Calculated properties

With HISS, we obtain for O substituted for the threefold N of a dangling bond backed by two Ga and one Al, near the interface of Si3N4 with the polar faces of Al0.25Ga0.75N (1.1 Å deep in Al0.25Ga0.75N, interface 2, N-face (000-1) Al0.25Ga0.75N/Si3N4) (remark: one site in one model; not checked against measurements) a passivation reaction energy (negative = exothermic) with O2 and N2 molecules as reservoirs, EF at mid-gap of Al0.25Ga0.75N of -4.29 eV.